Calculated properties

When Cu4SI2 (C2) is calculated with r2SCAN+D4, the energy cost of exfoliation per unit area (ΔE_exf) is 13.4 meV/Å^2.

We ran r2SCAN+rVV10 on rhombohedral Zn2P2Se6 (R-3) and found that its energy cost of exfoliation per unit area (ΔE_exf) is 16.9 meV/Å^2.

When Ti2N2IBr (Pmm2) is calculated with r2SCAN+D4, the energy cost of exfoliation per unit area (ΔE_exf) is 12.9 meV/Å^2.

We ran r2SCAN+rVV10 on ilmenite-type SnTiO3 and found that its energy cost of exfoliation per unit area (ΔE_exf) is 15.7 meV/Å^2.